First-principles data

compound & symmetry & case & method & density of states N(E) averaged over approximately E$_{F}$ ± 0.2 eV [states/eV per atom] \\
\hline
Sn$_{2}$IrRhBa & P4/nmm & - & r2SCAN meta-GGA & 0.706 \\
Hf6SnC & R-3 & (11-20) surface, 8.5 Å film & r2SCAN meta-GGA & 0.846 \\